{"formula": "F at an interstitial site in amorphous In-Ga oxide (In:Ga = 1:1 at. ratio)", "case": "mean of the values at the individual sites", "xc": "HSE06 + transition-state theory with r2SCAN prefactors", "remark": "a learned potential made the glass; not checked against measurements; a lower hop is often missed; one hop doesn't show how mobile it is", "log10 of the F jump frequency per second via the lowest-barrier path, q = -1, at 100 °C": -0.7, "log10 of the F jump frequency per second via the lowest-barrier path, q = -1, at 250 °C": 3.2, "log10 of the F jump frequency per second via the lowest-barrier path, q = -1, at 400 °C": 5.3}
{"formula": "interstitial molecular N₂ in amorphous InGaZnO₄", "case": "averaged over void-adjacent sites", "xc": "r2SCAN + transition-state theory", "remark": "a learned potential made the glass; not checked against measurements; a lower hop is often missed; one hop doesn't show how mobile it is", "log10 of the lowest-barrier hop rate per second for N₂ migration, charge 0, at 100 °C": -9.8, "log10 of the lowest-barrier hop rate per second for N₂ migration, charge 0, at 250 °C": -3.5, "log10 of the lowest-barrier hop rate per second for N₂ migration, charge 0, at 400 °C": 0.0}
{"formula": "O at an interstitial site in amorphous Ga-Zn oxide (Ga:Zn = 5:1 at. ratio)", "case": "mean of the values at the individual sites", "xc": "DD-PBE0 + transition-state theory with r2SCAN prefactors", "remark": "a learned potential made the glass; not checked against measurements; it may sooner change its charge at most sites; a lower hop is often missed", "log10 of the O-O bond-switching rate per second to another O pair over the lowest barrier, charge 0, T = 100 °C": -7.5, "log10 of the O-O bond-switching rate per second to another O pair over the lowest barrier, charge 0, T = 250 °C": -1.6, "log10 of the O-O bond-switching rate per second to another O pair over the lowest barrier, charge 0, T = 400 °C": 1.7}
{"formula": "interstitial oxygen in amorphous indium gallium zinc oxide (In:Ga:Zn = 5:1:3)", "case": "mean of the values at the individual sites", "xc": "HSE06 + transition-state theory with r2SCAN prefactors", "remark": "a learned potential made the glass; not checked against measurements; it may sooner change its charge at most sites; a lower hop is often missed", "log10 of the O-O bond-switching rate per second to another O pair over the lowest barrier, charge 0, T = 100 °C": -6.2, "log10 of the O-O bond-switching rate per second to another O pair over the lowest barrier, charge 0, T = 250 °C": -0.7, "log10 of the O-O bond-switching rate per second to another O pair over the lowest barrier, charge 0, T = 400 °C": 2.3}
{"formula": "interstitial Cl in non-crystalline Ga₂O₃", "case": "mean of the values at the individual sites", "xc": "HISS + transition-state theory with r2SCAN prefactors", "remark": "a learned potential made the glass; not checked against measurements; a lower hop is often missed; one hop doesn't show how mobile it is", "log10 of the Cl jump frequency per second via the lowest-barrier path, q = -1, at 100 °C": -13.4, "log10 of the Cl jump frequency per second via the lowest-barrier path, q = -1, at 250 °C": -5.8, "log10 of the Cl jump frequency per second via the lowest-barrier path, q = -1, at 400 °C": -1.7}
{"formula": "oxygen vacancy in amorphous mixed Ga–Zn oxide, metal ratio Ga:Zn = 1:1", "case": "mean of the values at the individual sites", "xc": "HISS + transition-state theory with r2SCAN prefactors", "remark": "a learned potential made the glass; not checked against measurements; in r2SCAN it would probably ionise first at most sites; a larger cell would probably lower r2SCAN's barrier at some sites", "log10(rate/s⁻¹) at T = 100 °C, vacancy migration by the lowest-barrier single hop, charge 0": -15.1, "log10(rate/s⁻¹) at T = 250 °C, vacancy migration by the lowest-barrier single hop, charge 0": -6.9, "log10(rate/s⁻¹) at T = 400 °C, vacancy migration by the lowest-barrier single hop, charge 0": -2.3}